Computed values

Compound  Symmetry  Method  Hyperbolic window width [eV]  Average imaginary part of the interband relative permittivity (800–2500 nm)
Zr4ZnC2Sb  P-6m2  DFT (r2SCAN)  0.00  40
RuZn2Al  Immm  DFT (r2SCAN)  0.23  7.8
LaSeS  P4/nmm  DFT (r2SCAN)  1.84  0.30
MgAg7Zn2Sb2  Cmmm  DFT (r2SCAN)  0.00  48
SrRuGa6  P4/mmm  DFT (r2SCAN)  0.00  43
Au4Ga3Sn3  P3m1  DFT (r2SCAN)  0.00  52
Sr2Pd3AlSn4  P-4m2  DFT (r2SCAN)  0.00  33
Ca6Pt5  Immm  DFT (r2SCAN)  0.00  40
ordered NiPtSn0.5Si0.5  P4mm  DFT (r2SCAN)  0.00  36
PdRh2Te4  C2/m  DFT (r2SCAN)  0.00  31
Ca3Au3Ga2  Cmcm  DFT (r2SCAN)  0.00  41
Y8AsP3Te4  R-3m  r2SCAN+rVV10  0.51  3.5
Sr2MgPd4In3  P-4m2  DFT (r2SCAN)  0.00  34
Hf2V3Rh  R-3m  DFT (r2SCAN)  0.00  60
LaAgZn3  Cmcm  DFT (r2SCAN)  0.00  44
ordered Ba0.5Sr0.5SbAs  Pm  r2SCAN+rVV10  0.00  18